Calculated properties

crystal; system; method; shortest Ta–Ta bond length [Å]; largest bond length d(Ta–Ta) [Å]; surface–adsorbate Ta–C bond length [Å]
clean Ta(110) surface; "surface Ta atom (bonded to 10 Ta, and to C of the adsorbate; level with the adsorbate-free surface's top heavy atom; one of 3 alike) beside intact adsorbed aniline, adsorption density 0.81 nm⁻²"; r2SCAN+rVV10; 2.73; 3.33; 2.62